DFT results

At the RPBE//rev-vdW-DF2 level, OH adsorbed on Rh(211) precovered with 9.4 CO per nm² (1.07 nm² cell) (remark: the same calculation in rev-vdW-DF2 missed its lab check on clean surfaces) shows an energy of formation from H2O(g) and H2(g) of 0.75 eV and an adsorption energy difference from the bare surface (positive if weaker) of 0.94 eV.
At the HISS level, an O vacancy near the interface of Hf0.5Zr0.5O2/SiO2 on the (001) surface of Si (1.7 Å into the amorphous Hf0.5Zr0.5O2 from interface 2, the first interface of SiO2 with Hf0.5Zr0.5O2, at a site bonded to 3 Hf, Fermi level at the VBM of Si, against O2 molecules) (remark: one site in one model; not checked against measurements) shows an E_f (q = +1) of 5.32 eV and an E_f (q = 0) of 6.15 eV.
According to DFT-r2SCAN, lithium interstitial close to the amorphous Al2O3/amorphous InGaZn4O7 interface (1.3 Å into the amorphous Al2O3 from interface 1, bonded to 4 O at charge +1, Fermi level at the VBM of amorphous InGaZn4O7, against bcc Li) (remark: one site in one model; not checked against measurements) has an E_f (q = +1) of -3.64 eV.
According to rev-vdW-DF2, CH2CHCHCH2-precovered Ru(0001) (2.0 CH2CHCHCH2 per nm²) with adsorbed HCOO (A = 1.02 nm²) (remark: this method missed its lab check on clean surfaces) has an E_f [H2O(g)/CH4(g)/H2(g) reference] of 0.69 eV and an adsorption energy difference from the bare surface (positive if weaker) of 0.01 eV.
According to DFT-HSE06, fluorine substituting for oxygen in amorphous gallium zinc oxide with Ga:Zn = 5:1 (O site originally coordinated by three Ga at 1.79, 1.88 and 1.91 Å, Fermi level at the CBM, relative to ½F2 and ½O2) (remark: a learned potential made the glass; not checked against measurements; one site in one model; it settled at another place or with other bonds) has an E_f (q = +1) of 0.49 eV.
At the DD-PBE0 level, an interstitial N2 molecule in amorphous Ga-Zn oxide (Ga:Zn = 2:1) (at a site beside a void where it rests at charge 0 as an N2 molecule, with N bonded to no metal, and N bonded to no metal, Fermi level at the conduction band minimum, against N2 gas) (remark: a learned potential made the glass; not checked against measurements; without dispersion; one site in one model) shows an E_f (q = 0) of 0.97 eV.
According to optB88-vdW//rev-vdW-DF2, Hf(NH2)Cp2 adsorbed on Hf/N-terminated HfN(100) (remark: the same calculation in rev-vdW-DF2 missed its lab check) has a formation energy taking Hf(s), CH4(g), NH3(g) and H2(g) as the reference states of 6.99 eV.
At the RPBE//rev-vdW-DF2 level, CF3CO on Ir(111) with 2.9 preadsorbed I atoms per nm² (A = 1.03 nm²) (remark: the same calculation in rev-vdW-DF2 missed its lab check on clean surfaces) shows an energy of formation from H2O(g), CH4(g), HF(g) and H2(g) of 5.13 eV and an adsorption energy difference from the bare surface (positive if weaker) of 0.16 eV.
At the optB88-vdW//rev-vdW-DF2 level, CH3CHCH2N(CH3)CH3 adsorbed on Al/Cu-terminated θ-CuAl2(101) (remark: the same calculation in rev-vdW-DF2 missed its lab check) shows an E_f [CH4(g)/NH3(g)/H2(g) reference] of 3.23 eV.
At the RPBE//rev-vdW-DF2 level, Cu(CH3N(CH3)CH2C(CH3)O)(dmap) adsorbed on Al/Cu-terminated η2-CuAl(001) (axes b < c < a) (dmap: 1-dimethylamino-2-propoxide) (remark: the same calculation in rev-vdW-DF2 missed its lab check) shows a formation energy relative to Cu(s), CH4(g), H2O(g), NH3(g) and H2(g) of 11.34 eV.
At the DFT-r2SCAN level, interstitial oxygen in amorphous indium gallium oxide (In:Ga = 1:2) (site whose q = 0 relaxed structure is a peroxide, Ga–O distances 1.91 and 1.94 Å to one O and 1.99 and 2.03 Å to its partner, n-type limit with EF at the CBM, ½O2 reservoir) (remark: a learned potential made the glass; not checked against measurements, and a related check on crystals missed; one site in one model; includes a lasting rearrangement of the glass) shows an E_f (q = -2) of -0.99 eV.
At the DFT-r2SCAN level, Sn on In's site near the interface of amorphous Al2O3 on amorphous In3GaZn2O8 (2.4 Å into the amorphous In3GaZn2O8 from interface 1, at a site bonded to 5 O, Fermi level at the VBM of amorphous In3GaZn2O8, against grey Sn and tetragonal In) (remark: one site in one model; not checked against measurements) shows an E_f (q = +1) of -1.26 eV.